{"compound": "(100)-oriented MgAg2SiS4 surface", "space_group": "I-42m", "system": "13.7 Å thick film", "method": "r²SCAN", "E_vac − E_VBM [eV]": 6.50}
{"compound": "HfZr3NbN5", "space_group": "R3m", "system": "neutral B interstitial, 30-atom cell", "method": "HSEsol", "average DOS within approximately ±0.4 eV of the Fermi level [states/eV per atom]": 0.250}
{"compound": "Nb3C2", "space_group": "R-3c", "method": "HISS", "average DOS within approximately ±0.4 eV of the Fermi level [states/eV per atom]": 0.350}
{"compound": "Ga2TeSe", "space_group": "C2/m", "system": "sheet, 3 layers", "method": "PBEsol+D3(BJ)", "average electron effective mass [mₑ]": 0.17}
{"compound": "SrPbBaBN3", "space_group": "I4/mmm", "method": "WC", "remark": "doubtful: the cell and its end members may not have kept one structure", "enthalpy of mixing ΔH_mix from the P4/mmm end members Sr2BaBN3 and Pb2BaBN3 [meV atom⁻¹]": -31.97}
{"compound": "In2Si2O7", "space_group": "C2/m", "system": "Co substituting for In, 1 in 6", "method": "PBEsol+DMFT", "largest persistent d-electron local moment in the paramagnet [μ_B]": 3.771, "maximum equal-time d-shell moment [μ_B]": 3.797}
{"compound": "Lu2S2Te", "space_group": "Immm", "method": "DFT-LDA", "average electron effective mass [mₑ]": 0.32}
{"compound": "ScTlGeBr6", "space_group": "P312", "method": "HSE", "volume [Å³ per atom]": 35.6}
{"compound": "CsCr5S8", "space_group": "C2/m", "system": "neutral Cr vacancy (site 3 of 3), periodic cell with 28 atoms", "method": "r2SCANh", "remark": "not the ground state; doubtful", "calculated maximum gap around the Fermi energy [eV]": 0.827, "calculated E_gap (HOMO-LUMO) [eV]": 0.287}
{"compound": "CaWO4", "space_group": "I41/a", "method": "AM05", "calculated maximum gap around the Fermi energy [eV]": 4.173, "calculated E_gap (HOMO-LUMO) [eV]": 4.173}
{"compound": "VW3N4", "space_group": "Imm2", "method": "OFR2", "average DOS within approximately ±0.2 eV of the Fermi level [states/eV per atom]": 0.512}
{"compound": "HgZnSSe", "space_group": "Pm", "system": "Sb at the Zn position (site 1 of 3), 1 of 6 replaced", "method": "HSE", "calculated maximum gap around the Fermi energy [eV]": 0.554, "calculated E_gap (HOMO-LUMO) [eV]": 0.000}